Calculated properties

- C6H7NO3 (space group P21/m): r²SCAN+rVV10 formation energy relative to the convex hull 318 meV per atom, cohesive energy per atom 4.77 eV atom⁻¹, ρ_calc 1.55 g/cc
- Tl3BS4 (space group C2, monoclinic): r²SCAN+rVV10 shifted to the HSE06 gap b-axis refractive index at 589 nm 3.22, n(589 nm) for E ⊥ bc 3.40, RI at 589 nm (along c) 3.55
- BaCa2Rh (space group Cmcm, orthorhombic): r2SCAN plasma frequency 2.76 eV, rms Fermi velocity ⟨v_F²⟩^(1/2) 4.17 ×10⁵ m/s, bulk resistivity × electron mean free path 27.8 ×10⁻¹⁶ Ω m², lowest free-carrier plasma energy 2.58 eV, ωp,max 2.86 eV, ρλ product along the best axis 26.0 ×10⁻¹⁶ Ω m²
- Li4ErY3Se8 (space group R-3m, rhombohedral): r²SCAN shifted to the HSE06 gap refractive index perpendicular to the c axis at 589 nm 2.67, RI at 589 nm (along c) 2.53